## KTlLi3I5 (Cm)
TASK results
hole conductivity effective mass (directional harmonic mean): 2.173 mₑ

## Zn2HgBeMg2Te6 (C2, monoclinic), +6.75% shear strain between [100] and [010]
HSE06 hybrid DFT results
calculated smallest valence-to-conduction band gap at the same k-point: 1.839 eV

## PtV2 (Fmmm, orthorhombic)
DFT (PBEsol) results
compression modulus: 243 GPa

## CdPb2I6 (P-31m, trigonal), -2.25% biaxial strain in the (0001) plane, other dimensions held
r2SCAN+D3(BJ) results
strain energy per atom: 5.585 meV atom⁻¹
⟨σ∥⟩ (tension positive): -1.014 GPa

## Fr6Se2IBr (P-6m2), -2% biaxial strain in the (0001) plane
HSE06 hybrid DFT results
calculated smallest valence-to-conduction band gap at the same k-point: 2.318 eV

## ZnBaO2 (Cmcm, orthorhombic)
B1WC results
calculated smallest valence-to-conduction band gap at the same k-point: 3.601 eV

## Ba2IrNiO6 (Fm-3m), +3% biaxial strain in the (001) plane, other dimensions held
r2SCAN meta-GGA results
calculated band gap Eg: 0.60 eV

## ordered In0.5Ga0.5S (R3m, rhombohedral), -2% biaxial strain in the (0001) plane
rev-vdW-DF2 results
strain energy per atom: 6.641 meV atom⁻¹
⟨σ∥⟩ (tension positive): -2.276 GPa

## TaGaBaO5 (C2/c, monoclinic)
HLE16 results
average high-frequency dielectric constant: 3.891
mean long-wavelength refractive index: 1.972

## InCu2 (P4/nmm, tetragonal)
DFT (PBEsol) results
ρλ along the c-axis: 7.813 10⁻¹⁶ Ω m²

## CsLi2ScBr6 (R-3)
r2SCAN meta-GGA results
remark: without LO-TO splitting
highest-frequency Γ mode without LO–TO splitting: 311 1/cm

## ordered Sc0.2Al0.8N (I4/m, tetragonal)
DFT (PBEsol) results
volume: 8.9 Å^3/atom